DFT results

| compound | space group | case | theory | mean distance to the nearest neighbour [Å] | distance between the film's outermost nuclei [Å] | shortest distance between two atoms [Å] |
|---|---|---|---|---|---|---|
| orthorhombic WHfO4(100) surface | No. 31 | 6.1 Å film | PBE | 1.929 | 5.032 | 1.868 |
| orthorhombic NbTiO4(100) surface | No. 65 | 9.9 Å film | PBEsol | 1.917 | 9.118 | 1.817 |